DFT results

## Ni2GeTe5 in P21/m
r²SCAN+rVV10 results
ρ: 7.30 g/cc
energy above the lowest-energy combination of other phases: 41 meV atom⁻¹
cohesive energy: 3.46 eV atom⁻¹
density of states at the Fermi level: 0.47 per eV per atom

## tetragonal SiO2 in No. 87
r2SCAN results
ρ: 3.54 g/cc
energy above the lowest-energy combination of other phases: 211 meV atom⁻¹
cohesive energy: 6.26 eV atom⁻¹
expt.: SiO2 (amorphous, fused quartz): density 2200 kg/m³ (298 K); SiO2 (quartz, P3121): cohesive energy 1851 kJ/mol (0 K)

## FeS in P42/mnm
r²SCAN+rVV10 results
ρ: 3.93 g/cc
energy above the lowest-energy combination of other phases: 44 meV atom⁻¹
cohesive energy: 4.49 eV atom⁻¹
expt.: FeS (NiAs type, P63/mmc): cohesive energy 4.14 eV per atom; FeS (phase not stated): density 4.6 g/cm³ (293 K)

## tetragonal ZrSn2O4 in No. 139
r²SCAN+rVV10 results
ρ: 6.52 g/cc
energy above the lowest-energy combination of other phases: 69 meV atom⁻¹
cohesive energy: 5.87 eV atom⁻¹

## orthorhombic SnS3 in No. 62
r²SCAN+rVV10 results
ρ: 3.64 g/cc
energy above the lowest-energy combination of other phases: 78 meV atom⁻¹
cohesive energy: 3.49 eV atom⁻¹
density of states at the Fermi level: 0.02 per eV per atom

## orthorhombic Zr2PtSb4 in No. 55
r²SCAN+rVV10 results
ρ: 8.26 g/cc
energy above the lowest-energy combination of other phases: 308 meV atom⁻¹
cohesive energy: 4.63 eV atom⁻¹
density of states at the Fermi level: 0.53 per eV per atom

## monoclinic BaGa2GeTe5 in No. 7
r2SCAN results
ρ: 5.27 g/cc
energy above the lowest-energy combination of other phases: 44 meV atom⁻¹
cohesive energy: 3.26 eV atom⁻¹

## BaY2TiO6 in R3
r2SCAN results
ρ: 5.51 g/cc
energy above the lowest-energy combination of other phases: 106 meV atom⁻¹
cohesive energy: 6.73 eV atom⁻¹

## monoclinic Ga2Cr2VO8 in No. 12
r²SCAN+U results
ρ: 4.90 g/cc

## tetragonal CoPt4Zn5 in No. 83
r2SCAN results
ρ: 14.09 g/cc
cohesive energy: 3.97 eV atom⁻¹
density of states at the Fermi level: 0.244 per eV per atom

## hexagonal ThFeCo4 in No. 187
r2SCAN results
ρ: 10.03 g/cc
energy above the lowest-energy combination of other phases: 90 meV atom⁻¹
cohesive energy: 4.97 eV atom⁻¹
density of states at the Fermi level: 1.39 per eV per atom

## trigonal MgInO2 in No. 143
r2SCAN results
ρ: 5.69 g/cc
energy above the lowest-energy combination of other phases: 87 meV atom⁻¹
cohesive energy: 4.62 eV atom⁻¹
density of states at the Fermi level: 0.03 per eV per atom

## cubic Pr2IrPt3 in No. 212
r2SCAN results
ρ: 15.10 g/cc
energy above the lowest-energy combination of other phases: 6 meV atom⁻¹
density of states at the Fermi level: 0.80 per eV per atom

## Nb3Fe2CoB in Fd-3m
r2SCAN results
ρ: 7.84 g/cc
energy above the lowest-energy combination of other phases: 163 meV atom⁻¹
cohesive energy: 5.81 eV atom⁻¹
density of states at the Fermi level: 0.60 per eV per atom

## Ta4Ge in C2
r2SCAN results
ρ: 15.04 g/cc
energy above the lowest-energy combination of other phases: 89 meV atom⁻¹
density of states at the Fermi level: 0.64 per eV per atom

## monoclinic Sr5As2S2 in No. 12
r2SCAN results
ρ: 3.55 g/cc
energy above the lowest-energy combination of other phases: 127 meV atom⁻¹
cohesive energy: 4.01 eV atom⁻¹